Computed values

ZrTiNi (P4/nmm), lattice parameters set to ZrTiPd values by BLYP => average DOS within approximately ±0.2 eV of the Fermi level 1.407 states/eV per atom
ZrTiAs2O (C2/m) by r2SCAN+D3(BJ) => average DOS within approximately ±0.2 eV of the Fermi level 0.190 states/eV per atom
ScCuSi (P-62m) by LDA => average DOS within approximately ±0.2 eV of the Fermi level 0.194 states/eV per atom
YCuGe (P63mc) by HSE06 => average DOS within approximately ±0.2 eV of the Fermi level 0.124 states/eV per atom, G_Hill 55.68 GPa, E_Hill 137.2 GPa, C11 198.8 GPa, C12 56.68 GPa, C13 63.55 GPa
Mo2Si3C5 (R3m), uniaxially strained by -0.5% along [0001] by HSE06 => average DOS within approximately ±0.2 eV of the Fermi level 0.217 states/eV per atom, strain energy 0.362 meV per atom, axial stress under uniaxial loading (tensile positive) -2.208 GPa
Sc3Al4Ge2 (P-62m) by PBEsol => average DOS within approximately ±0.2 eV of the Fermi level 0.498 states/eV per atom, G_Hill 53.24 GPa, E_Hill 133.8 GPa, C11 159.5 GPa, C12 56.14 GPa, C13 64.38 GPa
InAl2NAs2 (Imm2) by BLYP => average DOS within approximately ±0.2 eV of the Fermi level 0.019 states/eV per atom
In4AlAsSb4 (R3m) by PBEsol => average DOS within approximately ±0.2 eV of the Fermi level 0.041 states/eV per atom
LaCu2Zn2B (P4/mmm) by HSE12s => average DOS within approximately ±0.2 eV of the Fermi level 0.528 states/eV per atom
ScAu4Zn3 (P4/mmm) by HSE06 => average DOS within approximately ±0.2 eV of the Fermi level 0.288 states/eV per atom
V3Fe (Pm-3n), ε_biax = -0.75% in the (001) plane by AM05 => average DOS within approximately ±0.2 eV of the Fermi level 0.786 states/eV per atom, strain energy 2.251 meV per atom, average in-plane normal stress (+ tensile, − compressive) -3.840 GPa
PdAg3 (I4/mmm) by r2SCAN+SOC => average DOS within approximately ±0.2 eV of the Fermi level 0.266 states/eV per atom, average band velocity magnitude at EF 10.90 10⁵ m/s
VWCN (P3m1), uniaxially strained by -0.8% along [11-20] by r2SCAN+SOC => average DOS within approximately ±0.2 eV of the Fermi level 0.173 states/eV per atom, average band velocity magnitude at EF 2.738 10⁵ m/s, strain energy 1.176 meV per atom, axial stress under uniaxial loading (tensile positive) -5.045 GPa
TiV2Ru (Immm) by SOGGA => average DOS within approximately ±0.2 eV of the Fermi level 0.647 states/eV per atom, average band velocity magnitude at EF 4.410 10⁵ m/s
LaScPt2Zn (I-4m2), ε_biax = +1.5% in the (001) plane by PBEsol => average DOS within approximately ±0.2 eV of the Fermi level 0.722 states/eV per atom, strain energy 3.489 meV per atom, average in-plane normal stress (+ tensile, − compressive) 1.814 GPa
HfRhPt (Imm2) by r2SCAN => average DOS within approximately ±0.2 eV of the Fermi level 0.807 states/eV per atom, average band velocity magnitude at EF 3.305 10⁵ m/s, Drude plasma energy ħω_p averaged over directions 4.443 eV, (ρλ)_avg over directions 11.75 10⁻¹⁶ Ω m²
ZrRhNiIn (F-43m) by HSE06 => average DOS within approximately ±0.2 eV of the Fermi level 0.581 states/eV per atom, average band velocity magnitude at EF 4.974 10⁵ m/s, G_Hill 33.92 GPa, E_Hill 95.26 GPa, C11 179.6 GPa, C12 158.7 GPa
NiAs-type PtSn, ε_biax = +0.8% in the (11-20) plane by WC => average DOS within approximately ±0.2 eV of the Fermi level 0.385 states/eV per atom, average band velocity magnitude at EF 9.400 10⁵ m/s, strain energy 1.168 meV per atom, average in-plane normal stress (+ tensile, − compressive) 1.206 GPa
Y2TiRh3 (P4/mmm) by SCAN+rVV10 => average DOS within approximately ±0.2 eV of the Fermi level 0.575 states/eV per atom
Zr2AgZn (P4/mmm) by PBEsol => average DOS within approximately ±0.2 eV of the Fermi level 0.961 states/eV per atom, average band velocity magnitude at EF 3.529 10⁵ m/s, G_Hill 29.72 GPa, E_Hill 82.00 GPa, C11 120.1 GPa, C12 102.5 GPa
Mo4Al3Pt (Fmm2) by PBEsol => average DOS within approximately ±0.2 eV of the Fermi level 0.565 states/eV per atom
LaYPt2 (Amm2), ε_biax = +1.6% in the (001) plane by HISS => average DOS within approximately ±0.2 eV of the Fermi level 0.520 states/eV per atom, average band velocity magnitude at EF 5.620 10⁵ m/s, strain energy 4.889 meV per atom, average in-plane normal stress (+ tensile, − compressive) 1.982 GPa
Al4N2PAs (P3m1), lattice parameters set to Ga4N2PAs values by PBEsol => average DOS within approximately ±0.2 eV of the Fermi level 0.074 states/eV per atom
ordered Sn1.5Si0.5Pb3 (R3m) by r2SCAN+rVV10 => average DOS within approximately ±0.2 eV of the Fermi level 0.205 states/eV per atom
NbTiSi (Fmmm) by HSE06 => average DOS within approximately ±0.2 eV of the Fermi level 0.522 states/eV per atom
RuNiAgAl2 (I4mm) by LDA (VWN) => average DOS within approximately ±0.2 eV of the Fermi level 0.388 states/eV per atom
WCo (Pmma) by TASK => average DOS within approximately ±0.2 eV of the Fermi level 0.799 states/eV per atom, average band velocity magnitude at EF 4.112 10⁵ m/s
VRh (Cmmm) by HSE06 => average DOS within approximately ±0.2 eV of the Fermi level 0.259 states/eV per atom, average band velocity magnitude at EF 5.130 10⁵ m/s
MgYScPt2 (I-4m2), ε_biax = +0.5% in the (001) plane by optB88-vdW => average DOS within approximately ±0.2 eV of the Fermi level 0.729 states/eV per atom
HfTi2PtAu2Al3 (Amm2) by TM => average DOS within approximately ±0.2 eV of the Fermi level 0.421 states/eV per atom
CuSbAs2 (I-42d) by vdW-DF3-opt1 => average DOS within approximately ±0.2 eV of the Fermi level 0.153 states/eV per atom
PbSiGe2 (C2/m) by SCAN => average DOS within approximately ±0.2 eV of the Fermi level 0.070 states/eV per atom